| crystal | case | theory | remark | adsorption energy relative to the isolated gas-phase atom (positive = exothermic) [eV] |
|---|---|---|---|---|
| Al_1 on clean TiC(100) | non-reacted adsorption configuration | r2SCAN+rVV10 | this method missed its lab check | 2.88 |
| a single Mn adatom on bare θ-TaN(0001), ending in Ta | unreacted with the surface | r2SCAN+rVV10 | this method missed its lab check; the program warned about an electronic state; the slab's magnetism may be an artefact | 3.61 |
| single Nb adatom on bare rutile TiO2(110) | non-reacted adsorption configuration | HSE06+D3(BJ)//r2SCAN+rVV10 | the same calculation in r2SCAN+rVV10 missed its lab check; rests on an intact structure that is metastable against reacting with the surface; the program warned about an electronic state; depends on the slab's thickness | 4.18 |
| single Ru_ad on W(110) + 0.5 ML O (2×1 adlayer in 3-fold hollows) | not restricted to non-reactive adsorption | RPBE | the same calculation in r2SCAN+rVV10 missed its lab check; may include a change of the surface itself; it reacts with the surface, and a lower structure may well be missing | 4.97 |
| Al_1 on clean RuO₂(110) | non-reacted adsorption configuration | RPBE | the same calculation in r2SCAN+rVV10 missed its lab check; the slab's magnetism may be an artefact | 3.91 |
| one adsorbed Ti atom on an Pt(111) substrate | non-reacted adsorption configuration | DFT-PBEsol | the same calculation in r2SCAN+rVV10 missed its lab check | 7.36 |
| a single Sb adatom on bare WC(0001), ending in W | unreacted with the surface | r2SCAN+rVV10 | this method missed its lab check | 4.64 |
| single Co adatom on bare C54-TiSi2(001) | not restricted to non-reactive adsorption | RPBE | the same calculation in r2SCAN+rVV10 missed its lab check; may include a change of the surface itself; it reacts with the surface, and a lower structure may well be missing; the thin slab distorts; the surface is metastable, as it has a lower form | 4.66 |